First-principles data

At the an optimally tuned hybrid (PBE-based) level, cadmium diarsenide (#98) shows an optimally tuned α_SR of 22.4 % and a spatial spread of the Wannier orbital on which the hybrid functional is tuned of 4.36 Å².